Ga3 In1 Se3 Te1 in P3m1, #156, +1.5% biaxial strain in (0001), no Poisson relaxation by r2SCAN+rVV10 -> computed smallest direct gap 0.617 eV
Hf1 O8 Ti3 in Cm, #8, (100)-plane biaxial strain: -0.5% by DFT-PBEsol -> computed smallest direct gap 2.915 eV
Br1 N1 Zn2, ultrathin sheet, -2% in-plane biaxial strain by PBEsol+SOC -> computed smallest direct gap 0.530 eV
Si3 Sn1 in R3m, #160, +1% [11$\bar{2}$0] uniaxial strain by AM05 (remark: doubtful: the gap is so narrow that the bands may be crossed or inverted) -> computed smallest direct gap 0.248 eV